Simulation summary

| Crystal | System | Theory | Remark | Excess energy of Cu on a substitutional site over the most favorable Cu configuration there [eV] | Excess energy of the Cu_Al–V_Al defect complex over the most favorable Cu state there [eV] | Energy of interstitial or interstitialcy Cu above the most favourable Cu configuration there [eV] |
|---|---|---|---|---|---|---|
| Cu diffusion along the Σ19 (331)[1-10] symmetric tilt grain boundary in fcc Al | - | PBEsol | the same calculation in r2SCAN missed its lab check | 0.14 | 0.46 | 0.00 |
| diffusion of Cu along the coincidence interface between Al(111) and Ti-terminated TiN(111) | 13:12 supercell match, relative rotation 16.1°, with the strain (-1.7% and -1.7%) applied to TiN | r²SCAN | this method missed its lab check; an idealized interface | 0.00 | 0.51 | 0.76 |